First-principles data

compound; method; remark; result
Σ17 [001] symmetric tilt boundary with (530) boundary planes in CsCl-type RuAl; RPBE; "not checked against measurements; may depend on the cell's size"; EGB 1.324 J/m2
Σ17 (410)[001] symmetric tilt grain boundary in rock-salt TiN; r²SCAN; not checked against measurements; "EGB 2.145 J/m2; excess volume divided by interface area, δV 1.28 Å"
Σ77 (645)[11-2] symmetric tilt grain boundary in fcc Ir; GGA-PBEsol; the same calculation in r2SCAN missed its lab check; EGB 1.700 J/m2
[001]-axis Σ17 (410) STGB in Si (A4, diamond structure); r²SCAN; not checked against measurements; "EGB 0.677 J/m2; V_exc/A 0.08 Å"
Σ9 (7 7 10)/(-1 -1 14)[1-10] asymmetric tilt grain boundary in bcc Mo; GGA-PBEsol; the same calculation in r2SCAN missed its lab check; EGB 2.224 J/m2
Σ19 (331)[1-10] symmetric tilt grain boundary in rock-salt ZrN; GGA-PBEsol; not checked against measurements; EGB 2.416 J/m2
Σ9 (111)/(-1-15)[1-10] asymmetric tilt grain boundary in bcc Nb; RPBE; "the same calculation in r2SCAN missed its lab check; may depend on the cell's size"; EGB 1.246 J/m2
Σ59 (3 3 10)[1-10] symmetric tilt grain boundary in bcc W; r²SCAN; this method missed its lab check; "EGB 2.794 J/m2; excess volume divided by interface area, δV 0.35 Å"
Σ57 STGB with boundary plane (558) and tilt axis [1-10] in bcc tantalum; GGA-PBEsol; "the same calculation in r2SCAN missed its lab check; may depend on the cell's size"; EGB 1.081 J/m2
the asymmetric 61.9° grain boundary (1 -5 5)/(-7 -1 1) (Σ17) in L12 Zr3Al; RPBE; "not checked against measurements; may depend on the cell's size"; EGB 0.65 J/m2
the Σ3 (111) twin boundary in B20 CoSi; RPBE; not checked against measurements; EGB 1.139 J/m2
the Σ13 (510)[001] symmetric tilt grain boundary in rock-salt MgO; GGA-PBEsol; not checked against measurements; EGB 1.601 J/m2